First-principles data

[hybrid DFT (HSE06)] 4H-silicon carbide [P63mc], C-site Cl (ClC), 4H polytype, charge +2, spin 1/2, on the hexagonal site of C, about Cs symmetry, nucleus: Si with 4 C at 1.87 to 1.90 Å, 3.15 Å from the atom with the most spin, mean of 2 alike (remark: the isotropic part lacks core polarization): principal ²⁹Si hyperfine value (smallest in size) = -19.0 MHz, principal ²⁹Si hyperfine value (middle in size) = -19.2 MHz, principal ²⁹Si hyperfine value (largest in size) = -23.3 MHz
[hybrid DFT (HSE06)] silicon-I, Tc in an interstitial position (Tc(i)), charge -1, spin 1, about Td symmetry, nucleus: Si with 4 Si at 2.35 to 2.36 Å, 4.49 Å from the atom with the most spin, mean of 12 alike (remark: sensitive to the k-mesh; the isotropic part lacks core polarization): principal ²⁹Si hyperfine value (smallest in size) = -11.3 MHz, principal ²⁹Si hyperfine value (middle in size) = -11.5 MHz, principal ²⁹Si hyperfine value (largest in size) = -12.5 MHz
[hybrid DFT (HSE06)] sinoite (disilicon dinitride oxide), Si-site Zn (ZnSi), charge -1, spin 1/2, about C1 symmetry, nucleus: Si with 1 O at 1.62 Å and 3 N at 1.71 to 1.73 Å, 1.73 Å from the atom with the most spin, the lower in isotropic coupling's size of 2 such (remark: the isotropic part lacks core polarization): principal ²⁹Si hyperfine value (smallest in size) = 27.2 MHz, principal ²⁹Si hyperfine value (middle in size) = 27.7 MHz, principal ²⁹Si hyperfine value (largest in size) = 28.4 MHz
[hybrid DFT (HSE06)] β-silicon nitride, Si-site Ga (GaSi), charge 0, spin 1/2, about Cs symmetry, nucleus: Si with 4 N at 1.73 to 1.74 Å, 3.35 Å from the atom with the most spin, mean of 4 alike (remark: the isotropic part lacks core polarization): principal ²⁹Si hyperfine value (smallest in size) = 3.46 MHz, principal ²⁹Si hyperfine value (middle in size) = 4.87 MHz, principal ²⁹Si hyperfine value (largest in size) = 5.03 MHz
[hybrid DFT (HSE06)] α-quartz SiO2 [P3221], Mg on Si's site next to N on O's site, charge 0, spin 1/2, about C1 symmetry, nucleus: Si with 3 O at 1.59 to 1.62 Å and 1 N at 1.79 Å, 1.79 Å from the atom with the most spin (remark: the isotropic part lacks core polarization): principal ²⁹Si hyperfine value (smallest in size) = 30.5 MHz, principal ²⁹Si hyperfine value (middle in size) = 34.3 MHz, principal ²⁹Si hyperfine value (largest in size) = 34.7 MHz
[hybrid DFT (HSE06)] zinc-blende SiGe [F-43m], Si self-interstitial (Si(i)), an ordered alloy, charge -1, spin 1/2, about C1 symmetry, nucleus: Si with 1 Si at 2.35 Å and 3 Ge at 2.41 Å, 4.34 Å from the atom with the most spin (remark: the state is in doubt; probably depends on the cell's size; the isotropic part lacks core polarization): principal ²⁹Si hyperfine value (smallest in size) = -105 MHz, principal ²⁹Si hyperfine value (middle in size) = -106 MHz, principal ²⁹Si hyperfine value (largest in size) = -114 MHz
[hybrid DFT (HSE06)] monoclinic HfO2 [P21/c], N on O's site next to Si on Hf's site, charge +2, spin 1/2, on the O site with 3 Hf at a mean 2.08 Å, about C1 symmetry, nucleus: Si with 4 O at 1.71 to 1.78 Å and 1 N at 1.82 Å, part of the defect, 1.82 Å from the atom with the most spin (remark: the isotropic part lacks core polarization): principal ²⁹Si hyperfine value (smallest in size) = 23.8 MHz, principal ²⁹Si hyperfine value (middle in size) = 25.7 MHz, principal ²⁹Si hyperfine value (largest in size) = 26.5 MHz
[hybrid DFT (HSE06)] hafnon (hafnium silicate), Si-site Al (AlSi), charge +1, spin 1, about C2 symmetry, nucleus: Si with 4 O at 1.62 to 1.63 Å, 3.27 Å from the atom with the most spin, mean of 2 alike (remark: a lower, rearranged state exists; the isotropic part lacks core polarization): principal ²⁹Si hyperfine value (smallest in size) = 1.41 MHz, principal ²⁹Si hyperfine value (middle in size) = 1.94 MHz, principal ²⁹Si hyperfine value (largest in size) = 2.14 MHz